Simulation summary

* CaMgF4 (space group Cmmm, orthorhombic): GW (G0W0 from PBE) calculated band gap 10.5 eV
* NiAs-type FeS (space group P63/mmc), on the lattice of FeSe: DFT (PBEsol) (remark: without LO-TO splitting) highest phonon wavenumber at q = 0 (without LO–TO splitting) 211 cm-1